Li4 Sb2 Sr1 [R-3m] / r2SCAN+rVV10 / formation energy -0.9 eV/atom